DFT results

DFT-r2SCAN run on As₂BiLa₄Te (space group Imma, #74) finished: D(E) averaged from about 0.4 eV below to about 0.4 eV above E_F = 0.318 states/eV per atom, ΔE relative to the P2/m configuration = 29.24 meV per atom
DFT (LDA) run on Mo₃NbSe₈ (space group P6̄m2, #187) finished: D(E) averaged from about 0.4 eV below to about 0.4 eV above E_F = 0.233 states/eV per atom
DFT-r2SCAN run on AlHfN₆Zr₄ (space group C2/m, #12), -1% biaxial strain in the (001) plane finished: D(E) averaged from about 0.4 eV below to about 0.4 eV above E_F = 0.255 states/eV per atom, energy relative to the unstrained structure = 3.278 meV per atom, average in-plane stress (tensile positive) = -4.084 GPa
DFT (LDA) run on Nb₃Se₈V (space group P6̄m2, #187) finished: D(E) averaged from about 0.4 eV below to about 0.4 eV above E_F = 0.719 states/eV per atom, spin polarisation of the electronic states near the Fermi level = -2.73 %, highest spin moment of any atom = 0.465 Bohr magnetons